DFT results

[PET-MAD-S 1.6 (machine-learned potential)] Sr5MgSe4S2 (space group C2/m, No. 12) (remark: doubtful: the cell and its end members may not have kept one structure): ΔE_mix vs. C2/m Sr5MgS6 and C2/m Sr5MgSe6 = 7.675 meV atom⁻¹